Simulation summary

HfI4 adsorbed on amorphous SiO2 with 2.1 OSiMe3 and 2.1 OH per nm², coverage 0.69 per nm², intact by r²SCAN+rVV10 (remark: distant slab atoms move, so it may depend on the cell's size; one small patch, and a learned potential made the glass; the surface is metastable, as it has a lower form) -> shortest Hf_ads–O_surf bond distance 2.30 Å, largest change in Hf-I bond length on adsorption 0.140 Å